First-principles data

ωB97X-D3(BJ) gives gaseous CF3CH=CHF (name: (E)-1,3,3,3-tetrafluoropropene) a zero-point energy of 1.370 eV. ωB97X-D3(BJ) gives gaseous V(OiPr)⁻ (quartet, anion of: isopropoxovanadium) a zero-point energy of 2.643 eV.